At the r²SCAN+SOC level, the (100) facet of LaSH in #129 (film thickness 12.2 Å) shows an ionization energy of 4.0 eV.

At the PBEsol level, a two-dimensional (2D) nanosheet of rhombohedral molybdenum disulphide (4 ML) shows a calculated smallest direct gap of 1.558 eV.

According to PBEsol, the (110) surface of AlN in Fm-3m (8.6 Å film) has a mean distance to the nearest neighbour of 1.945 Å, a distance between the film's outermost nuclei of 7.071 Å and a shortest distance between two atoms of 1.924 Å.

According to PET-OMat-S (machine-learned potential), OsRuP4 in #14 has a bulk modulus of 196 GPa.